Computed values

When Cu randomly substituted for Ir in Ir [Fm-3m, #225] (2.9 for every 100 atomic sites of the perfect crystal) is calculated with r²SCAN on PBEsol geometries, the density of states at the Fermi level is 0.86 states/(eV atom). When a free-standing 1.17 nm diameter [100] nanowire of IrAl [Pm-3m] (24 atoms per repeat, as Al12Ir12) is calculated with PBEsol + non-self-consistent spin-orbit coupling on rescaled r²SCAN geometries, the density of states at the Fermi level is 0.400 states/(eV atom). We ran PBEsol on rescaled r²SCAN geometries on a freestanding 0.18 nm (010) film of PtSi [Pnma, #62] (1 monolayer) (remark: as cut, the layer is separate chains rather than a bonded sheet; partly reconstructed from the ideal cut) and found that its density of states at the Fermi level is 0.558 states/(eV atom). When chemical (antisite) disorder in AlZr [Cmcm, #63] (long-range atomic order 0.75, ordered limit 1, random limit 0) is calculated with PBEsol (remark: a cell changed shape, which a film might not allow), the density of states at the Fermi level is 0.73 states/(eV atom) and the E − E_perfect per atom is 0.113 eV per atom. When a freestanding 4.02 nm (100) film of NTi [Fm-3m, #225] (19-layer slab) is calculated with r2SCAN, the density of states at the Fermi level is 0.411 states/(eV atom). We ran RPBE on rescaled r²SCAN geometries on a freestanding 0.62 nm (111) film of NiSi2 [Fm-3m, #225] (6 atomic planes, both surfaces ending in Si 0.78 Å above the adjacent Ni plane as cut, ordered H overlayer adsorbed on the upper surface at a coverage of 8 atoms nm⁻²) and found that its DOS(EF) normalised by the number of atoms in the conductor is 0.580 states/(eV atom). We ran r2SCAN on a free-standing 0.44 nm thick (100) film of RuSi [Pm-3m] (3 atomic layers, both faces Si-terminated) and found that its density of states at the Fermi level is 0.377 states/(eV atom). We ran LDA on PBEsol geometries on O randomly substituted for N in HfN [Fm-3m, #225] (12.0 defects per 100 lattice sites, i.e. 24% of the N sublattice) and found that its density of states at the Fermi level is 0.30 states/(eV atom). When a random distribution of ruthenium vacancies in AlRu [Pm-3m, #221] (11.8 defects per 100 lattice sites, i.e. 24% of the Ru sublattice) is calculated with r²SCAN on PBEsol geometries, the density of states at the Fermi level is 0.61 states/(eV atom). When a free-standing 1.07 nm thick (100) film of Cu [Fm-3m] (6 atomic layers) is calculated with r2SCAN, the density of states at the Fermi level is 0.298 states/(eV atom). We ran LDA on PBEsol geometries on H randomly substituted for N in NZr [Fm-3m, #225] (12.0 defects per 100 lattice sites, i.e. 24% of the N sublattice) and found that its density of states at the Fermi level is 0.35 states/(eV atom). We ran PBEsol on chemical (antisite) disorder in Al3Ni [Pnma, #62] (long-range atomic order 0.75, ordered limit 1, random limit 0) and found that its density of states at the Fermi level is 0.33 states/(eV atom) and its E − E_perfect per atom is 0.113 eV per atom. When a freestanding 1.11 nm (0001) film of MoP [P-6m2, #187] (7 atomic planes, top and bottom surfaces terminated by phosphorus) is calculated with PBEsol + non-self-consistent spin-orbit coupling on rescaled r²SCAN geometries, the density of states at the Fermi level is 0.347 states/(eV atom). When Al3V as a non-crystalline solid (rapidly cooled from the liquid state) is calculated with PBEsol (remark: a learned potential made the glass), the density of states at the Fermi level is 0.58 states/(eV atom) and the energy above the I4/mmm crystal is 0.239 eV/atom. We ran RPBE on rescaled r²SCAN geometries on a freestanding 0.67 nm (110) film of Mo [Im-3m, #229] (thickness: 3 atomic layers, adsorbate: N (ordered, top side only), coverage: 7.1 atoms/nm²) and found that its DOS(EF) normalised by the number of atoms in the conductor is 0.761 states/(eV atom). When a freestanding 0.23 nm (111) film of AlTi [P4/mmm, #123] (1-atomic-layer slab, indexed in the four-atom cell setting) is calculated with r2SCAN (remark: magnetic here, unlike the bulk, perhaps spuriously), the density of states at the Fermi level is 0.794 states/(eV atom). When a freestanding 0.45-nm-diameter nanowire oriented along the [100] direction of AlCo [Pm-3m, #221] (4 atoms per unit cell, composition Al2Co2) is calculated with r²SCAN on rescaled PBEsol geometries, the density of states at the Fermi level is 0.440 states/(eV atom). When chemical (antisite) disorder in NbSi2 [P6_222, #180] (long-range atomic order 0.50, ordered limit 1, random limit 0) is calculated with r²SCAN on PBEsol geometries (remark: the lattice partly rebuilt itself on relaxing; not fully relaxed), the density of states at the Fermi level is 0.37 states/(eV atom) and the E − E_perfect per atom is 0.377 eV per atom. When randomly located oxygen interstitial defects (O_i) in Ti [P6_3/mmc, #194] (12.0 for every 100 atomic sites of the perfect crystal) is calculated with PBEsol, the density of states at the Fermi level is 0.83 states/(eV atom). When randomly located hydrogen interstitial defects (H_i) in AlNi [Pm-3m, #221] (11.8 for every 100 atomic sites of the perfect crystal) is calculated with LDA on PBEsol geometries, the density of states at the Fermi level is 0.31 states/(eV atom). When Al3Y as a non-crystalline solid (rapidly cooled from the liquid state) is calculated with LDA on PBEsol geometries (remark: a learned potential made the glass), the density of states at the Fermi level is 0.50 states/(eV atom) and the energy above the P63/mmc crystal is 0.197 eV/atom. We ran r2SCAN on a freestanding 0.8-nm-diameter nanowire oriented along the [100] direction of AsTa [I4_1md, #109] (10 atoms per unit cell, composition Ta5As5) and found that its density of states at the Fermi level is 0.160 states/(eV atom). We ran RPBE on rescaled r²SCAN geometries on a freestanding 1.18 nm (001) film of AsNb [I4_1md, #109] (asymmetric slab of 8 atomic layers, ordered H adlayer (8.3 atoms/nm²) on the Nb-terminated top surface) (remark: functionals differ widely on its moments) and found that its DOS(EF) normalised by the number of atoms in the conductor is 0.639 states/(eV atom). We ran r²SCAN on PBEsol geometries on Cl randomly substituted for C in CTa [Fm-3m, #225] (12.0 defects per 100 lattice sites, i.e. 24% of the C sublattice) (remark: the lattice partly rebuilt itself on relaxing; a cell changed shape, which a film might not allow; not fully relaxed) and found that its density of states at the Fermi level is 0.35 states/(eV atom). When antisite disorder in Re2Al [I4/mmm] (long-range order parameter -0.01, where 1 is ordered and 0 random) is calculated with PBEsol (remark: a cell changed shape, which a film might not allow), the density of states at the Fermi level is 0.56 states/(eV atom) and the E − E_perfect per atom is 0.251 eV per atom. We ran r2SCAN on a freestanding 2.83 nm (110) film of Al2Cu [I4/mcm, #140] (27-atomic-layer slab, Al-terminated on both sides, unrelaxed spacing of 0.77 Å to the subsurface Cu layer) and found that its density of states at the Fermi level is 0.347 states/(eV atom). When a freestanding 0.23 nm (112) film of Al3Ti [I4/mmm, #139] (D022 structure, 1 atomic layer) is calculated with r2SCAN (remark: magnetic here, unlike the bulk, perhaps spuriously), the density of states at the Fermi level is 0.690 states/(eV atom). When a freestanding 2.35 nm (110) film of Nb [Im-3m, #229] (10-layer slab) is calculated with r2SCAN, the density of states at the Fermi level is 1.38 states/(eV atom). When a freestanding 3.03 nm (110) film of Al3Sc [Pm-3m, #221] (21 atomic planes, top and bottom surfaces terminated by aluminum) is calculated with RPBE on rescaled r²SCAN geometries, the density of states at the Fermi level is 0.405 states/(eV atom). We ran LDA on PBEsol geometries on Si randomly substituted for Ti in Si2Ti [Cmcm, #63] (6.1 defects per 100 lattice sites, i.e. 18% of the Ti sublattice) (remark: many defects may have changed form on relaxing) and found that its density of states at the Fermi level is 0.31 states/(eV atom). When a free-standing 2.32 nm thick (110) film of RhAl [Pm-3m] (11 atomic layers) is calculated with RPBE on rescaled r²SCAN geometries, the density of states at the Fermi level is 0.278 states/(eV atom). We ran PBEsol on rescaled r²SCAN geometries on a freestanding 4.12 nm (0001) film of CW [P-6m2, #187] (29 atomic planes, top and bottom surfaces terminated by tungsten) and found that its density of states at the Fermi level is 0.162 states/(eV atom).